DFT results

## CaF2-type cobalt disilicide, (111)-oriented surface, 6.2 Å thick
r2SCAN results
calculated Eg: 0.00 eV

## w-boron nitride, (112̄0)-oriented surface, 5.1 Å thick
PBEsol results
calculated Eg: 3.84 eV
experiment: bulk BN (hexagonal, P63/mmc): band gap 6.4 eV (approximate)

## TiTaC2 (P4/mmm), (110) surface, 13.3 Å film
PBE results
calculated Eg: 0.00 eV

## W3S4Se2 (Cm), sheet, 2 layers
HSE06 results
calculated Eg: 1.65 eV

## rhombohedral InGaAsBi (R3m, No. 160), (112̄0)-oriented surface, 11.0 Å thick
HSE06+D4 results
calculated Eg: 0.85 eV

## rhombohedral aluminum oxide (R3̄, No. 148), (112̄0)-oriented surface, 4.8 Å thick
PBE results
calculated Eg: 3.52 eV
experiment: bulk Al2O3 (phase not stated): band gap 8.8 eV

## monoclinic WHfTi₂O₈ (P2, No. 3)
PBEsol results
calculated Eg: 0.00 eV

## FeCo2 (P-3m1), (0001) surface, 12.3 Å film
PBEsol results
calculated Eg: 0.00 eV

## ZrTiO4, (100) film, about 8 Å thick
HSE06 results
calculated Eg: 4.53 eV

## monoclinic Al₆P₂As₃Sb (Cm, No. 8), (010)-oriented surface, 18.2 Å thick
PBE results
calculated Eg: 1.29 eV

## hexagonal ScCd₃ (P6₃/mmc, No. 194), (0001)-oriented surface, 4.8 Å thick
WC results
calculated Eg: 0.00 eV

## TiAu3 (I4/mmm), (100) surface, 8.5 Å film
PBEsol results
calculated Eg: 0.00 eV

## monoclinic magnesium metasilicate (C2/m, No. 12)
r2SCAN results
calculated Eg: 5.49 eV
experiment: MgSiO3 (enstatite, Pbca): band gap 8.8 eV (300 K, normal-incidence specular reflectance)

## tetragonal tungsten(VI) oxide (P4/ncc, No. 130), (100)-oriented surface, 7.9 Å thick
r²SCAN+rVV10 results
calculated Eg: 2.43 eV
experiment: WO3 (P21/c): band gap 2.8 eV (n-type)

## Sr4Zr3SnO12 (P4/m)
PBE results
calculated Eg: 3.82 eV

## α-cristobalite silicon dioxide (P4₁2₁2, No. 92)
r²SCAN+rVV10 results
calculated Eg: 6.35 eV
experiment: SiO2 (quartz, P3121): band gap 9.0 eV (approximate)